DFT results

Compound	Symmetry	System	Method	Shortest Co–Se separation, defect charge +2 [Å]	Shortest Co–Se separation, defect charge +1 [Å]	Shortest Co–Se separation, defect charge 0 [Å]
ordered Mg0.5Zn0.5Se	P-4m2	interstitial Co atom, an ordered alloy	r2SCAN+rVV10	2.42	2.29	2.30